Cu4SnP10 [R3m] by DFT (r2SCAN) => main component Vzz of the EFG tensor at Sn -11.2 ×10²¹ V/m², asymmetry parameter η of the Sn EFG tensor 0.00